Computed values

Calculations on the band of the Si-H stretch of SiH bonded to three Si (one mode per cell) at the reacting site after the step SiH4(g) → SiH3* + H* (at the two atoms of one dimer (bare Si and bare Si)) on clean Si(001)-2×1 (2.4 nm² cell) with DFT-PBEsol (remark: not checked against measurements; the product may have lower forms; rough, from few k-points) yield an integrated IR absorption intensity per cell, summed over both in-plane polarisations of 10 km/mol.
With optB88-vdW//rev-vdW-DF2, we obtain for *C2H5 + *O → *C2H4 + *OH on Ru(10-15) (remark: the same calculation in rev-vdW-DF2 missed its lab check) a reaction barrier referenced to the separately adsorbed reactants of 1.37 eV.
Calculations on the reaction RuCp2* → Ru(cyclo[CCHCHCHCH])(Cp)* + H* on Al-terminated RuAl(100) precovered with 22.3 Ru per nm² (1.61 nm² cell) with r²SCAN+rVV10//rev-vdW-DF2 (remark: the same calculation in rev-vdW-DF2 missed its lab check on clean surfaces' barriers; the barrier may be far too high, as the path may not begin at the reactant's lowest pose; the program warned about an electronic state; the search may have missed a lower arrangement of the layer; it binds differently on the clean surface) yield a ΔETS relative to the clean surface (gas-phase reference for both) of -4.85 eV.
Calculations on the reaction [TiO(OH)4]²⁻ + C2H5NO2 ⇌ [TiO(C2H4NO2)(OH)3(H2O)]²⁻ in aqueous solution (ligand, in any protonation state: glycinate) with ωB97M-V/SMD//B3LYP-D4 with no outer waters (remark: not checked against measurements, and ωB97M-V/SMD's mean absolute error on binding constants is 8.1 log units) yield a base-10 logarithm of the equilibrium constant at 25 °C of 2.9 and a standard Gibbs energy of reaction (ΔrG°) at 25 °C of -16.4 kJ mol⁻¹.
Calculations on the polar dissociation of an isolated ScCl3(NH3) molecule to ScCl3⁻ and NH3⁺ by electron impact with r²SCAN-D4//ωB97X-D3(BJ) (remark: not checked against measurements) yield a thermodynamic threshold energy at 0 K of 9.65 eV.
Calculations on a slab model of the antipolar orthorhombic Pbca HfO2 (100) surface (free-standing, 6 cation layers) (orientation given for a 10.0 × 5.2 × 5.0 Å bulk cell, each surface carrying 2 adsorbed H2O per 26 Å²) with HSE06 on r²SCAN+rVV10 geometries (remark: not checked against measurements; sensitive to the arrangement of H) yield a magnitude of the vacuum-level step across the film of 0.00 eV and a ΔIP vs. bare film (bulk VBM reference, mean of both surfaces) of -0.56 eV.
With HSE06 on r²SCAN geometries, we obtain for an O atom (neighbours Ga at 1.81 Å (which has 4 O), In at 1.98 Å (4 O); 2.3 Å from the defect) at an O vacancy (charge +1; the missing O was bonded to 2 In and 1 Ga; nearest metals Ga at 1.9 Å, In at 2.1 Å, In at 2.7 Å, Ga at 3.5 Å and Ga at 3.5 Å) in amorphous In-Ga mixed oxide with a molar In-to-Ga ratio of 1:2 (remark: not checked against measurements; a learned potential made the glass; this form is never the stable one in HSE06) a ¹⁷O isotropic hyperfine coupling constant of -24.4 MHz, a smallest-magnitude principal component of the oxygen-17 hyperfine interaction of -17.9 MHz, an intermediate-magnitude principal component of the oxygen-17 hyperfine interaction of -18.1 MHz and a ¹⁷O hyperfine principal value (largest in magnitude) of -37.2 MHz.
Calculations on the gas-phase dissociative ionization e⁻ + n-C5H12 → CH3CHCH2CH2CH3⁺ + H + 2 e⁻ (parent molecule: pentane) with ωB97M-V//ωB97X-D3(BJ) yield a thermodynamic threshold energy at 0 K of 11.12 eV.
With ωB97M-V//ωB97X-D3(BJ), we obtain for gas-phase negative ion formation via e⁻ + CHFCl → CHCl⁻ + F (remark: not checked against measurements) a thermodynamic threshold energy at 0 K of 3.63 eV.
Calculations on wz-ZnO:Na,Y with 8.33% Na and 8.33% Y as percentages of all cation sites (relaxed lattice parameters and positions (zero stress), one Zn40Na4Y4O48 SQS, no configurational averaging) with r²SCAN+rVV10 (remark: not checked against measurements) yield an electromechanical coupling factor kt² of 13.9 %.
With r²SCAN-D4//ωB97X-D3(BJ), we obtain for the gas-phase dissociative ionization e⁻ + SeHPh → SeH⁺ + Ph + 2 e⁻ (remark: not checked against measurements) a thermodynamic threshold energy at 0 K of 12.83 eV.
With transition-state theory on rev-vdW-DF2//r²SCAN+rVV10, we obtain for the reaction [C5H4N]* + Mo(cht)(CO)3 → [C5H4N]Mo(cht)(CO)2* + CO (Mo(cht)(CO)3 = tricarbonyl(cycloheptatriene)molybdenum) at a full inhibitor layer of pyridine (bound by pyridine → C5H4N* + ½ H2; 4.6 per nm²) on pristine Mo(110) (1.54 nm² surface unit cell, gas-phase pressure of 10 Pa) (remark: not checked against measurements; a higher saddle may lie on the way; a spectator ligand has slipped on or left its metal; from a constrained structure, not a true saddle; with estimated vibrations) a lg(r_net / s⁻¹) per site, competing pathways excluded, T = 150 °C of -50.6, a lg(r_net / s⁻¹) per site, competing pathways excluded, T = 250 °C of -41.7 and a lg(r_net / s⁻¹) per site, competing pathways excluded, T = 350 °C of -35.5.
With scalar-relativistic LDA, we obtain for a two-atom system of uncharged Rh and Os in free space (spin-polarized (unrestricted), lowest state found) (remark: unlike r2SCAN's) a net number of unpaired electrons at 0.7 Å of 3, a net number of unpaired electrons at 1 Å of 1 and a net number of unpaired electrons at 1.8 Å of 1.
With DFT-PBEsol, we obtain for SrHfO3 perovskite (coherently strained (111) film, biaxial ε∥ = -2%, P21/c symmetry, referred to pseudocubic axes with c ≥ b ≥ a) (remark: the same calculation in PBEsol on the r2SCAN+rVV10 structure missed its lab check) an optical dielectric constant along the a axis of 4.43, an optical dielectric constant along the b axis of 4.46 and a c-axis electronic dielectric constant of 4.46.
With PBEsol on r²SCAN geometries, we obtain for Ag migration by the vacancy mechanism in TiC (space group Fm-3m) (on C's site, paired with a vacancy of C) (remark: not checked against measurements; activation energies built on it missed their lab check) an Em (3D) of 2.98 eV and a highest transition-state energy among the impurity hops, referenced to the ground-state impurity–vacancy complex of 1.66 eV.
Calculations on an O atom (neighbours Ga at 1.85 Å (which has 3 O), In at 2.26 Å (6 O), In at 2.35 Å (6 O), In at 2.51 Å (7 O); 3.23 Å from the defect) at an O vacancy (charge +1; the missing O was bonded to 3 In and 1 Ga; nearest metals In at 1.9 Å, Ga at 2.0 Å, In at 2.7 Å, In at 2.7 Å and In at 3.6 Å) in amorphous indium gallium zinc oxide with an atomic ratio of In:Ga:Zn = 3:1:1 with HSE06 on r²SCAN geometries (remark: not checked against measurements; a learned potential made the glass; this form is never the stable one in HSE06) yield a ¹⁷O isotropic hyperfine coupling constant of -23.2 MHz, a smallest-magnitude principal component of the oxygen-17 hyperfine interaction of -15.1 MHz, an intermediate-magnitude principal component of the oxygen-17 hyperfine interaction of -15.2 MHz and a ¹⁷O hyperfine principal value (largest in magnitude) of -39.3 MHz.
With DFT (LDA), we obtain for wurtzite ZnO with gallium substituted on 4.17% of cation sites and a compensating cation-vacancy concentration of 2.08% of cation sites (relaxed lattice parameters and positions (zero stress), one Zn45Ga2O48 SQS, no configurational averaging) (remark: not checked against measurements) an a of 3.189 Å and a lattice parameter c of 5.146 Å.
With r²SCAN + a Boltzmann size-effect model, we obtain for InPd (space group #221) (Fuchs–Sondheimer p = 0, no grain-boundary scattering, averaged over orientations) (remark: not checked against measurements; its bulk resistivity comes from a calculation that missed its lab check) a resistivity at 295 K for a film thickness of 5 nm of 19.0 uOhm cm, a resistivity at 295 K for a film thickness of 10 nm of 14.7 uOhm cm, a resistivity at 295 K for a film thickness of 20 nm of 12.4 uOhm cm and a resistivity at 295 K for a film thickness of 50 nm of 11.0 uOhm cm.
Calculations on a single Ne atom on a pristine freestanding 1H-WS2 monolayer (in its well within the opening) with r²SCAN+rVV10 yield a theoretical HOMO–LUMO gap at the Γ point in a periodic sheet of 81 atoms of 1.04 eV.
Calculations on Ti in an interstitial position (Ti_i) in beta-silicon nitride (space group #176) (charge 0, spin 1, about Ci symmetry, nucleus: Si with 4 N at 1.73 to 1.74 Å, 3.47 Å from the atom with the most spin, mean of 2 alike, the higher in isotropic coupling's size of 2 such) with PBEsol on HSE06 geometries (remark: this charge is never the stable one) yield a N↑ − N↓ in the atom's Voronoi cell of 0.011 electrons.
Calculations on the reaction [C4H10O3P]* + Ru(chd)(CO)3 → [C4H10O3P]Ru(chd)(CO)2* + CO (Ru(chd)(CO)3 = tricarbonyl(1,3-cyclohexadiene)ruthenium) at a full inhibitor layer of butylphosphonic acid (bound by BuPO3H2 + OH* → PC4H10O3* + H2O; 0.7 per nm²) on methylated amorphous SiO2 with 2.8 × 10¹⁴ Si-CH3/cm² and 1.4 × 10¹⁴ OH/cm² (SiOCH model) (1.45 nm² supercell) with r²SCAN+rVV10 (remark: an unconfirmed saddle; one patch of a glass that a learned potential made; the slab may have a lower form) yield a r‡(Ru–O) for the reacting atoms of 3.07 Å and a r‡(Ru–C) for the reacting atoms of 2.79 Å.
Calculations on interstitial H near the interface of amorphous Al2O3 on amorphous InGa3Zn2O8 (4.0 Å into the amorphous InGa3Zn2O8 from interface 1, bonded to 1 O at charge +1, bonded to 1 Ga + 1 Zn at charge -1) with HISS (remark: one site in one model; includes a wider rearrangement of the stack; the same calculation in HSE06 missed its lab check) yield an effective correlation energy U_eff at charge state 0 of -5.52 eV.
With HISS + one-dimensional multiphonon theory with HSE06 coupling, we obtain for Rh on Zn's site in wurtzite ZnO (space group P63mc) (net spin 1 μB at charge +2 and 2 μB at charge +1) (remark: other routes probably dominate; such values missed their lab check badly, and real capture can be far faster) a direct nonradiative multiphonon electron capture cross section at room temperature, initial charge state +2 of 3.5e-18 cm².
With DFT-PBEsol, we obtain for indium(III) phosphide (space group #216) ((110)[1-10] shear loading, all other σij = 0) a true (Cauchy) shear stress when sheared by 1.4% of 0.29 GPa, a true (Cauchy) shear stress when sheared by 3.5% of 0.73 GPa, a true (Cauchy) shear stress when sheared by 7% of 1.43 GPa, a true (Cauchy) shear stress when sheared by 10.5% of 2.09 GPa, a true (Cauchy) shear stress when sheared by 14% of 2.69 GPa and a true (Cauchy) shear stress when sheared by 17.5% of 3.21 GPa.
Calculations on the reaction Ru(cymene)(chd) → C16H21Ru* + H* (by C-H scission; Ru(cymene)(chd) = (1,3-cyclohexadiene)(p-cymene)ruthenium) on bare C54-TiSi2(001) (1.57 nm² cell) with RPBE//r²SCAN+rVV10 (remark: r2SCAN+rVV10 missed its lab check on barriers; a higher saddle may lie on the way; the slab has a lower form) yield an apparent barrier (transition state vs. separated reactants) of 0.06 eV.
Calculations on the 36 In atoms in amorphous indium gallium zinc oxide with an atomic ratio of In:Ga:Zn = 3:1:2 (pristine, quenched model 6) with DFT-r2SCAN (remark: such values missed their lab check, which had only other elements; a learned potential made the glass) yield a mean absolute C_Q(¹¹⁵In) (all sites) of 209 MHz, a site-averaged magnitude of the ¹¹⁵In NMR quadrupolar coupling C_Q (17 sites with 5 O in the first coordination shell) of 222 MHz and a site-averaged magnitude of the ¹¹⁵In NMR quadrupolar coupling C_Q (18 sites with 6 O in the first coordination shell) of 202 MHz.
Calculations on substitutional Mo on the Ru site in amorphous Ru80P20 (mean value over the sites sampled) with PBEsol on r²SCAN geometries (remark: not checked against measurements; a learned potential made the glass) yield a site-substitution energy against elemental bulk Mo and Ru of -0.48 eV.
Calculations on the reaction O-H* + Ru(tmm)(CO)3 → O-Ru(CO)3(tmm·H)* (Ru(tmm)(CO)3 = tricarbonyl(trimethylenemethane)ruthenium) at a full inhibitor layer of butanethiol (bound by BuSH + OH* → C4H9S* + H2O; 3.0 per nm²) on hydroxylated ZrO2(-111) in the monoclinic phase, with 4.5 bridging OH/nm² (1.33 nm² surface unit cell, gas-phase pressure of 10 Pa) with transition-state theory on optB88-vdW//r²SCAN+rVV10 (remark: not checked against measurements; with estimated vibrations) yield a log10 of the rate constant from the adsorbed state in s⁻¹ at 250 °C of 0.8.
With r²SCAN+rVV10, we obtain for a single Cu adatom on Cu(100) with Sb in a quarter of its top layer (remark: this method missed its lab check on metal adatoms; the added element's arrangement is assumed; one such structure, met by chance) an E_ads (free-atom reference) after it has entered or rearranged the surface of -3.769 eV.
Calculations on H2O/diamond(100)-(2×1) with one H on every dimer atom (undissociated, 0.99 molecules/nm²) with r²SCAN+rVV10 (remark: not checked against measurements) yield an adsorption energy, negative when adsorption is favourable of -0.15 eV.
Calculations on non-polar orthorhombic (Pbcn) HfO2 with Fe on 12.5% of the cation sites and compensating vacancies on 3.12% of the O sites (stress-free, one quasi-random Hf28Fe4O62 cell) with HSE06 on r²SCAN+rVV10 geometries (remark: not checked against measurements) yield a theoretical band-gap energy (counting any defect levels) of 3.84 eV.
Calculations on IrY3 (space group #62) (relaxed using the r2SCAN functional, c the shortest axis and b the longest) with r²SCAN+SOC + Boltzmann transport with a constant mean free path (remark: not checked against measurements) yield a Δρ⊥/ρ0 (orbital, averaged over three axes, Bλ = 100 T·nm) of 4.9 %, a Δρ⊥/ρ0 (orbital, averaged over three axes, Bλ = 1000 T·nm) of 120 %, an orbital Δρ/ρ (B ∥ I, three-axis average, Bℓ = 100 T nm) of 1.6 % and an orbital Δρ/ρ (B ∥ I, three-axis average, Bℓ = 1000 T nm) of 22 %.